Computed values

intermetallic ZrCu2Al (P6_3/mmc) was studied in r2SCAN, where its volume per atom equals 15.3 Å3/atom.

Within PBEsol, Si5Ge3 (P-43m) is found to have a volume per atom of 20.9 Å3/atom.